With PET-OMat-S (machine-learned potential), we obtain for Ba2CrVS6 [P-3m1] a lowest optical phonon at the zone centre (negative if imaginary) of -107.5 cm⁻¹.

With SevenNet-0 (machine-learned potential), we obtain for In2ZnGe [Cmcm, orthorhombic] (remark: doubtful: it relaxed to a cell whose proportions differ from the given one's by over 8%) a lowest optical phonon at the zone centre (negative if imaginary) of -32.50 cm⁻¹.

Calculations on BaReH9 [P6_3/mmc, hexagonal] with DFT-PBE yield a lowest optical phonon at the zone centre (negative if imaginary) of 54.66 cm⁻¹ and a mean electronic relative permittivity of 3.721.

Calculations on ordered Ge0.875Si0.125 [Amm2, orthorhombic] ([001]–[100] shear strain: +4.5%) with GFN1-xTB (tight binding) yield a lowest optical phonon at the zone centre (negative if imaginary) of 49.05 cm⁻¹.

With PET-OMat-S (machine-learned potential), we obtain for Hf5TaN6 [P2/m] a lowest optical phonon at the zone centre (negative if imaginary) of 82.65 cm⁻¹.

With DFT-PBEsol, we obtain for ordered Hg0.5Zn0.5Se [P6_3mc, hexagonal] a lowest optical phonon at the zone centre (negative if imaginary) of 23.14 cm⁻¹.

With SevenNet-l3i5 (machine-learned potential), we obtain for ordered Mg0.75Hg0.25F2 [C2/m, monoclinic] a lowest optical phonon at the zone centre (negative if imaginary) of 67.64 cm⁻¹.

With SevenNet-0 (machine-learned potential), we obtain for Y2PtSnO6 [R-3, rhombohedral] a lowest optical phonon at the zone centre (negative if imaginary) of -57.69 cm⁻¹.

With MACE-MPA-0 (machine-learned potential), we obtain for In2Sc3N5 [C2/m] a lowest optical phonon at the zone centre (negative if imaginary) of 137.8 cm⁻¹.

With DFT-PBE, we obtain for PbSnS2 [R-3m] (on the lattice of PbSnSe2) a lowest optical phonon at the zone centre (negative if imaginary) of -96.48 cm⁻¹.

Calculations on Hf2ZrTiN4 [P2/m, monoclinic] with PET-OMat-S (machine-learned potential) yield a lowest optical phonon at the zone centre (negative if imaginary) of 107.3 cm⁻¹.

Calculations on delafossite YCuO2 [R-3m] (+1% uniaxial strain along [0001], other dimensions held) with DFT-PBE yield a lowest optical phonon at the zone centre (negative if imaginary) of 120.9 cm⁻¹.

With MACE-MPA-0 (machine-learned potential), we obtain for Hf3Nb3Si2 [R32, rhombohedral] a lowest optical phonon at the zone centre (negative if imaginary) of 79.13 cm⁻¹.

Calculations on Ga2SbBr [R-3m, rhombohedral] with PET-MAD-S 1.6 (machine-learned potential) yield a lowest optical phonon at the zone centre (negative if imaginary) of -80.55 cm⁻¹.

Calculations on a sheet of ScInSe2Te with SevenNet-0 (machine-learned potential) yield a lowest optical phonon at the zone centre (negative if imaginary) of -25.40 cm⁻¹.

With PBE+D3(BJ), we obtain for antifluorite Mg2Sn [Fm-3m, cubic] a lowest optical phonon at the zone centre (negative if imaginary) of 198.0 cm⁻¹.

With DFT (LDA), we obtain for 2H-CuInO2 a lowest optical phonon at the zone centre (negative if imaginary) of 37.20 cm⁻¹.

With DFT (r2SCAN), we obtain for cubic Rb2Te a lowest optical phonon at the zone centre (negative if imaginary) of 70.91 cm⁻¹.

Calculations on zinc-blende CuCl [F-43m, cubic] (biaxial ε_∥ = -0.75%, (110) plane) with DFT-PBEsol yield a lowest optical phonon at the zone centre (negative if imaginary) of 184.5 cm⁻¹.

Calculations on In2GaAs3 [P3m1, trigonal] (at the lattice parameters of In2GaP3) with DFT-PBEsol yield a lowest optical phonon at the zone centre (negative if imaginary) of 26.17 cm⁻¹.

Experiment gives ZrO2 (P42/nmc) an electronic permittivity of 4.9 (tetragonal, average over directions). Experiment gives ZrO2 (baddeleyite, P21/c) a size of the birefringence of 0.07 (single crystal, at 589 nm). Experiment gives ZrO2 (tetragonal, P42/nmc) a refractive index of 2.05 (film, visible region, approximate). Calculations on t-ZrO2 with DFT-PBEsol yield a lowest optical phonon at the zone centre (negative if imaginary) of 117.5 cm⁻¹, a mean electronic relative permittivity of 5.594, a long-wavelength refractive index (mean over directions) of 2.365 and a birefringence (extraordinary less ordinary index) of -0.126.

With DFT-PBEsol, we obtain for NiCu2 [Fm-3m, cubic] (at the lattice parameters of NiPt2) a lowest optical phonon at the zone centre (negative if imaginary) of 125.7 cm⁻¹.

With PET-MAD-S 1.6 (machine-learned potential), we obtain for La5N4As [C2/m] a lowest optical phonon at the zone centre (negative if imaginary) of 24.39 cm⁻¹.

Calculations on NiCoB2 [P2_1/m, monoclinic] with SevenNet-l3i5 (machine-learned potential) yield a lowest optical phonon at the zone centre (negative if imaginary) of 155.9 cm⁻¹.

With PET-OMat-S (machine-learned potential), we obtain for LiMgPdAu [F-43m, cubic] a lowest optical phonon at the zone centre (negative if imaginary) of 122.1 cm⁻¹.

Calculations on MoSiAs [P4/nmm, tetragonal] with DFT-PBE yield a lowest optical phonon at the zone centre (negative if imaginary) of 122.8 cm⁻¹.

With PBE+D3(BJ), we obtain for Al2NP [R3m] (+2% biaxial strain in the (0001) plane, other dimensions held) a lowest optical phonon at the zone centre (negative if imaginary) of 151.6 cm⁻¹.

Calculations on ordered Ga0.5Al0.5Sb [R3m, rhombohedral] (-0.75% uniaxial deformation along [0001]) with DFT (LDA) yield a lowest optical phonon at the zone centre (negative if imaginary) of 45.72 cm⁻¹.

Calculations on LaCu2 [P6/mmm, hexagonal] (at p = 2 GPa) with DFT-PBEsol yield a lowest optical phonon at the zone centre (negative if imaginary) of 132.5 cm⁻¹.

With DFT-PBE, we obtain for ScAlO3 [R3c, rhombohedral] a lowest optical phonon at the zone centre (negative if imaginary) of 228.9 cm⁻¹.

With PET-MAD-S 1.6 (machine-learned potential), we obtain for Cs5RbCl6 [P2/m, monoclinic] a lowest optical phonon at the zone centre (negative if imaginary) of 22.14 cm⁻¹.

Calculations on α-quartz SiO2 (at p = 20 GPa) with PET-MAD-S 1.6 (machine-learned potential) yield a lowest optical phonon at the zone centre (negative if imaginary) of 179.3 cm⁻¹.